DFT (LDA) run on a bilayer of MoSSe (S-Mo-Se from the bottom) on MoSSe (Se-Mo-S from the bottom) midway between AbA BcB and AbA CaC stacking, sites lettered from the bottom, anions in capitals, in an applied vertical field D/ε0, positive upward, atoms held fixed (remark: not checked against measurements) finished: ΔE relative to AbA BcB stacking at -2 V/nm = 22.22 meV per unit cell, ΔE relative to AbA BcB stacking at -1 V/nm = 21.76 meV per unit cell, ΔE relative to AbA BcB stacking at -0.4 V/nm = 21.48 meV per unit cell, ΔE relative to AbA BcB stacking at 0 V/nm = 21.28 meV per unit cell, ΔE relative to AbA BcB stacking at 0.4 V/nm = 21.09 meV per unit cell, ΔE relative to AbA BcB stacking at 1 V/nm = 20.78 meV per unit cell